DFT results

BiAuBa [P-6m2]
functional: HSE06 with spin-orbit coupling
HSE06 band gap including spin–orbit coupling: 0.00 eV

BiNa2Cs [R-3m]
functional: HSE06 with spin-orbit coupling
HSE06 band gap including spin–orbit coupling: 0.00 eV
signed inversion gap at the HSE06 level (positive if normal, negative if inverted): -0.32 eV